First-principles data

HSE06 (partly with r2SCAN force constants) + T-matrix and Boltzmann transport gives a nitrogen dopant on a carbon site in 4H-silicon carbide (space group P6_3mc) (4H polytype, C(h) site, q = +1, no phonon-carrier scattering, directionally averaged) (remark: the same calculation in r2SCAN missed its lab check on dopants that give free carriers; the defect's scattering is probably a little low) a defect concentration for a 10% reduction in lattice thermal conductivity at room temperature of 3.5e+20 per cm³.